Ru2Co3Ni (space group P3m1) | PBEsol | polycrystalline shear wave velocity: 3.484 km s⁻¹ | Debye temperature (elastic): 511.3 K
ordered Cs0.25Rb0.25K0.5CaSb (space group I4mm) | PET-OMat-S (machine-learned potential) | polycrystalline shear wave velocity: 1.649 km s⁻¹ | Debye temperature (elastic): 158.5 K
ordered PdSe0.25S0.75 (space group P-1) | PET-MAD-S 1.6 (machine-learned potential) | polycrystalline shear wave velocity: 2.139 km s⁻¹ | Debye temperature (elastic): 274.6 K
FrK2AgAu2Bi2 (space group C2/m) | PET-MAD-S 1.6 (machine-learned potential) | polycrystalline shear wave velocity: 1.169 km s⁻¹ | Debye temperature (elastic): 119.1 K
ordered Ba0.5Sr0.5AuAs0.25P0.75 (space group C2) | PET-MAD-S 1.6 (machine-learned potential) | polycrystalline shear wave velocity: 2.026 km s⁻¹ | Debye temperature (elastic): 229.9 K
Ca3Bi3As2PSeS2 (space group P1) | MACE-MPA-0 (machine-learned potential) | polycrystalline shear wave velocity: 2.267 km s⁻¹ | Debye temperature (elastic): 251.5 K
TaNb3Cr4B8 (space group Cm) | MACE-MPA-0 (machine-learned potential) | polycrystalline shear wave velocity: 4.652 km s⁻¹ | Debye temperature (elastic): 712.8 K
RbCaBrI2 (space group P21/m) | PBEsol | polycrystalline shear wave velocity: 1.207 km s⁻¹ | Debye temperature (elastic): 116.4 K
Mg4Pd6SnPb (space group C2/m) | PBEsol | polycrystalline shear wave velocity: 1.963 km s⁻¹ | Debye temperature (elastic): 258.6 K
BaCaSnAsP (space group Cmc21) | MACE-MPA-0 (machine-learned potential) | polycrystalline shear wave velocity: 1.930 km s⁻¹ | Debye temperature (elastic): 206.9 K
ordered Mg0.4Cd0.4Hg0.2Se0.2Te0.8 (space group Cm) | r2SCAN | polycrystalline shear wave velocity: 1.622 km s⁻¹ | Debye temperature (elastic): 168.6 K
ordered ZrSn0.375Si0.125Ge0.5 (space group Cm) | PET-OMat-S (machine-learned potential) | polycrystalline shear wave velocity: 2.676 km s⁻¹ | Debye temperature (elastic): 325.2 K
CoPd3PtNi4 (space group Fmm2) | EAM (force field) | polycrystalline shear wave velocity: 2.143 km s⁻¹ | Debye temperature (elastic): 308.0 K
Cs2CuAs (space group Cmcm) | PBEsol | polycrystalline shear wave velocity: 1.075 km s⁻¹ | Debye temperature (elastic): 111.9 K
ordered Hf0.25Ti0.75WAs2 (space group Cm) | PET-OMAD-S (machine-learned potential) | polycrystalline shear wave velocity: 2.844 km s⁻¹ | Debye temperature (elastic): 368.6 K
ordered V6Zn0.5Hg1.5N (space group I4mm) | SevenNet-0 (machine-learned potential) | polycrystalline shear wave velocity: 2.240 km s⁻¹ | Debye temperature (elastic): 314.1 K